The reaction O-Sc(C5H5)2* + H2O → O-Sc(C5H5)(OH)* + CpH (co-reactant's ligand exchange; following O-H* + ScCp3 → O-Sc(C5H5)2* + CpH; the grafted Sc is bonded to one O and one OH of the surface) on (101) face of α-cristobalite (SiO2) bearing 4.9 single silanols (≡Si–OH) per square nanometre (A_cell = 1.63 nm²) was studied in rev-vdW-DF2//r²SCAN+rVV10 (remark: not checked against measurements; includes a rearrangement of the surface), where its E_ads before reaction (negative = bound) equals -1.01 eV.